The band of the O-H stretch of hydrogen-bonded OH bonded to Si (one mode per cell) at the reacting site before the step O-HfCl3* + HCOOH → O-HfCl2(O2CH)* + HCl (earlier: HfCl4 binds at O-H and loses Cl as HCl) on α-cristobalite SiO2(101) surface with 4.9 single silanol groups per nm² (A_cell = 1.6 nm²) was studied in PBEsol (remark: not checked against measurements), where its IR intensity per cell with the field normal to the surface equals 130 km/mol.
Within r²SCAN+rVV10, the band of the C-C stretch of CH3 bonded to C (mixed with the rock of CH3 bonded to C; skeletal bend at S bonded to C and two Hf; the higher in wavenumber of 2 such; one mode per cell) at the reacting site after the step OH* + EtSH → SEt* + H2O on hydroxyl-terminated monoclinic HfO2(-111) with 2.3 terminal and 2.3 bridged OH per nm² (A_cell = 1.3 nm²) (remark: not checked against measurements; the product may have lower forms) is found to have an IR intensity per cell with the field normal to the surface of 0.6 km/mol.
The band of the bend of CH bonded to two C and Ru (mixed with the C-C stretch of CH bonded to two C and Ru; the 4th highest in wavenumber of 6 such; 2 modes per cell) at the reacting site after the step RuCp2 → Ru(C5H5)* + C5H5* on clean Mo(110) surface (A_cell = 1.1 nm²) was studied in r²SCAN+rVV10 (remark: not checked against measurements; the product may have lower forms), where its IR intensity per cell with the field normal to the surface equals 0.0 km/mol.
Within PBEsol, the band of the antisymmetric C-H stretch of CH3 bonded to Si (the higher in wavenumber of 2 such; 2 modes per cell) at the reacting site after the step SiMe3(NMe2) → SiMe3* + NMe2* on bare β-Si3N4(0001) (1.5 nm² cell) (remark: not checked against measurements; the product may have lower forms; rough, from few k-points) is found to have an in-plane IR intensity per cell (x + y) of 17 km/mol.